formula; case; theory; remark; result
a-GaZnO (Ga:Zn = 1:5); "O vacancy with one H 3.4 Å away (charge 0; as H on metal; the missing O was bonded to 1 Ga and 3 Zn; the metals nearest to the vacant site are Ga at 1.6 Å, Zn at 1.9 Å, Zn at 2.4 Å, Zn at 2.5 Å and Zn at 3.3 Å)"; hybrid DFT (HSE06); "not checked against measurements; a learned potential made the glass; the structure isn't a minimum in HSE06"; energy relative to the mean of the two neighbouring charge states (positive if this form is never stable) 1.23 eV
amorphous In-Ga-Zn oxide (In:Ga:Zn = 5:1:3); "O vacancy holding one H (charge 0; as H on metal; the missing O was bonded to 2 In and 2 Zn; nearest metals Zn at 2.0 Å, In at 2.1 Å, In at 2.1 Å, Zn at 3.2 Å and Zn at 3.5 Å)"; hybrid DFT (HSE06); "not checked against measurements; a learned potential made the glass; it may ionize in a larger cell"; energy relative to the mean of the two neighbouring charge states (positive if this form is never stable) 0.98 eV
amorphous oxide with a metal composition of In:Ga:Zn = 1:3:6; "O vacancy holding one H (charge 0; as H on metal; the missing O was bonded to 1 Ga and 3 Zn; nearest metals Zn at 1.8 Å, Zn at 2.0 Å, Ga at 2.2 Å, Zn at 2.5 Å and Zn at 3.2 Å)"; hybrid DFT (HSE06); "not checked against measurements; a learned potential made the glass"; energy relative to the mean of the two neighbouring charge states (positive if this form is never stable) 1.03 eV
amorphous oxide with a metal composition of In:Ga:Zn = 3:1:2; "interstitial H (charge 0; as H on metal; nearest metals Zn at 1.7 Å, Zn at 1.8 Å, Zn at 3.0 Å, In at 3.6 Å and In at 3.7 Å)"; hybrid DFT (HSE06); "not checked against measurements; a learned potential made the glass; the structure isn't a minimum in HSE06"; energy relative to the mean of the two neighbouring charge states (positive if this form is never stable, counting only the hydride at -1) 2.63 eV